Calculated properties

When orthorhombic Pb2ScBiSn2O9 (#65) (on the lattice of Ba2ScBiSn2O9) is calculated with PBEsol, the onset energy of strong light absorption (abs. coeff. 10/μm) is 2.751 eV, the reflectance (589 nm) is 25.70 %, the 589 nm refractive index is 3.056, the imaginary refractive index (589 nm) is 0.032, the 193 nm refractive index is 1.849 and the imaginary refractive index (193 nm) is 2.071. We ran PET-OMat-S (machine-learned potential) on orthorhombic Mg4SSe2Te (#42) and found that its mean atomic volume is 28 A^3/atom. When hexagonal BSe (#194) is calculated with r²SCAN+rVV10, the longitudinal wave speed cL in a polycrystal is 6.377 km s⁻¹, the transverse acoustic velocity vT in polycrystalline form is 3.995 km s⁻¹ and the elastic Debye temperature θD is 552.5 K. When tetragonal Ga5N4P (#119) is calculated with SevenNet-0 (machine-learned potential), the mean atomic volume is 13 A^3/atom. When TlTaF8 (Amm2) is calculated with PET-MAD-S 1.6 (machine-learned potential), the mean atomic volume is 13 A^3/atom. We ran PBEsol on tetragonal Ni4Ag (#87) and found that its enthalpy of formation is 0.2 eV per atom. We ran MS0 on cubic Li6PO5I (#216) and found that its computed smallest direct gap is 6.351 eV. We ran TM on tetragonal CrRh2Pb (#139) (+1% biaxial strain in the (001) plane) and found that its reflectance (589 nm) is 64.06 %, its 589 nm refractive index is 3.477, its imaginary refractive index (589 nm) is 4.319, its 193 nm refractive index is 1.669 and its imaginary refractive index (193 nm) is 2.031. When skippenite (Bi2Se2Te) (R-3m) is calculated with mBJ, the effective mass of electrons is 0.18 mₑ. We ran PBEsol on hexagonal Cu3Sn (#194) (+2.4% biaxial strain in the (11-20) plane) (remark: doubtful) and found that its 589 nm refractive index is 2.788 and its imaginary refractive index (589 nm) is 4.366. We ran r²SCAN on orthorhombic HfTiV2Si4 (#47) and found that its cell parameter a is 3.514 Å, its b-axis lattice constant is 4.304 Å, its unit-cell parameter c is 7.562 Å, its density is 6.397 g cm⁻³ and its mean nearest-neighbor separation is 2.558 Å. We ran GW (G0W0@r²SCAN) on tetragonal RbKP6 (#97) and found that its computed smallest direct gap is 2.219 eV. When monoclinic V8CrW (#12) is calculated with PBEsol, the minimum optical phonon frequency ω_min at the Γ point (imaginary modes negative) is 132.5 cm-1. We ran WC on monoclinic Hf2PtNiSi4 (#6) and found that its computed E_gap is 0.0 eV. We ran vdW-DF-cx on monoclinic PdNb2Se6 (#12) (+1.5% biaxial strain in the (100) plane) and found that its D(E) averaged from about 0.2 eV below to about 0.2 eV above EF is 0.565 states/eV per atom. When trigonal KAg3ZnC6N6 (#149) is calculated with WC, the computed smallest direct gap is 2.618 eV.